DFT results

[revTPSS] V₂CrNbTa₂C₄ (Pm, no. 6): magnetic moment = 0.11 μ_B/atom
[DFT (PBE)] FeCrNb (Cm, no. 8): magnetic moment = 0.00 μ_B/atom
[DFT (PBE)] Ni₃CoHf₂Si₄ (C222, no. 21), (001)-plane biaxial strain: +0.75%: magnetic moment = 0.09 μ_B/atom
[DFT (r2SCAN)] NiWO4 (P2/c), +1.5% biaxial strain in the (001) plane: magnetic moment = 0.33 μ_B/atom